DFT results

[LDA] AgGaOS (001) (P2₁/c), slab thickness = 8.7 Å: electron affinity = 4.75 eV
[r2SCAN] InTeS (001) (P2₁/c), slab thickness = 13.2 Å: electron affinity = 4.95 eV
[PBEsol] MgHg2Zn2Te5 (I-4m2), (100) surface, 8.9 Å film: electron affinity = 4.03 eV
[optPBE-vdW] Ag₂CdSiS₂Se₂ (110) (Fmm2), slab thickness = 8.5 Å: electron affinity = 5.48 eV
[HISS] ordered Ba₀.₅Sr₀.₅Te (112̄0) (R3m), slab thickness = 11.7 Å: electron affinity = 1.97 eV
[PBEsol] α-UO3 (P-3m1), (10-10) surface, 9.8 Å film: electron affinity = 5.65 eV
[LDA] CaBiO2Cl (P21/m), (010) surface, 8.2 Å film: electron affinity = 3.11 eV
[N12-SX] Hf₂ZrS₄Se₂, neutral Zr vacancy in a sheet, 36-atom supercell (remark: doubtful): electron affinity = 6.58 eV
[r2SCAN] ordered Mg₀.₂Cd₀.₂Zn₀.₆Te (112̄0) (R3m), slab thickness = 4.4 Å: electron affinity = 2.93 eV
[r2SCAN] roterbärite (CuPdBiSe₃), (010) face, slab thickness = 7.9 Å: electron affinity = 5.03 eV
[HSE06] CsAuSe2S (C2/c), (001) surface, 10.6 Å film: electron affinity = 2.89 eV
[HSEsol] MgCuAs (101̄0) (P6₃mc), slab thickness = 10.6 Å: electron affinity = 4.45 eV